{"formula": "Si(001) surface with a 2×1 surface unit cell and Cl termination", "case": "reaction GeH2(g) + Cl* → GeH2Cl* (insertion in a surface bond) at a surface Si atom, surface cell area 2.36 nm²", "xc": "transition-state theory on HSE06-D3(BJ)//r2SCAN+rVV10", "remark": "not checked against measurements", "log10 of the rate of crossing the barrier in s⁻¹ (from the gas at 1 Torr, per free site, 400 °C)": 4.1, "log10 of the rate of crossing the barrier in s⁻¹ (from the gas at 1 Torr, per free site, 600 °C)": 3.6, "log10 of the rate of crossing the barrier in s⁻¹ (from the gas at 1 Torr, per free site, 800 °C)": 3.3, "log10 of the rate of crossing the barrier in s⁻¹ (from the gas at 1 Torr, per free site, 1000 °C)": 3.1, "log10 of the rate constant of crossing the barrier in s⁻¹ (from the adsorbed state, 400 °C)": 11.6, "log10 of the rate constant of crossing the barrier in s⁻¹ (from the adsorbed state, 600 °C)": 11.8}
{"formula": "isolated Y⁰–Sb⁰ atom pair", "case": "lowest electronic state found, interaction energy divided by the bare nuclear Coulomb repulsion", "xc": "scalar-relativistic r2SCAN", "remark": "not checked against measurements", "screening function (0.3 Å apart)": 0.121, "screening function (0.35 Å apart)": 0.0972, "screening function (0.4 Å apart)": 0.0766, "screening function (0.45 Å apart)": 0.0613, "screening function (0.5 Å apart)": 0.0502, "screening function (0.6 Å apart)": 0.0350}